DFT results

Calculations on Cs substituting for Ba (site 3 of 3) in Ba4Nb2O9 (P63/m) (1 in 8) with Hartree-Fock yield a net spin moment of the cell of 1 μB and a largest spin moment on one atom of 0.439 μB. Calculations on the (110) surface of Sc2ZrZn (P4/mmm) (6.8 Å film) with r2SCAN yield a density of states within about 0.2 eV of the Fermi level of 1.495 states/eV per atom.